When Ru3Ni2Cu in P4mm (-2.25% biaxial strain in the (001) plane, other dimensions held) is calculated with DFT-LDA, the average DOS within approximately ±0.2 eV of the Fermi level is 1.192 states/eV per atom.
When C6H10BrNPbS2 in P-1 is calculated with rVV10, the lowest optical phonon frequency at Γ (imaginary shown as negative) is 27.68 cm⁻¹.
We ran vdW-DF-cx on ordered Sc0.625Ga0.375N in Cmm2, No. 35 (remark: doubtful: it includes the strain energy of another functional's geometry) and found that its E_form is -1.6 eV atom⁻¹.
We ran DFT-LDA on AlGaMn in P4_2/mmc, No. 131 and found that its calculated band gap Eg is 0.0 eV.
We ran r²SCAN+rVV10 on AlCu2Co2Ni in Imm2, No. 44 and found that its average DOS within approximately ±0.2 eV of the Fermi level is 0.565 states/eV per atom, its spin polarization near the Fermi level is -44.83 % and its largest on-site spin moment is 1.803 Bohr magnetons.
We ran r²SCAN+D3(BJ) on Pt5S8Se2 in P-3m1 (at 2 GPa) and found that its volume is 18 Å³/atom.
We ran r2SCAN meta-GGA on Al3CuPt4 in P2/m, No. 10 and found that its Debye temperature (elastic) is 310.1 K.
We ran r2SCAN meta-GGA on Cu2GeS3 (copper germanium sulphide) in Imm2, No. 44 (under biaxial strain of +4.5% in the (100) plane, other dimensions fixed) (remark: doubtful) and found that its strain energy per atom is 38.46 meV per atom.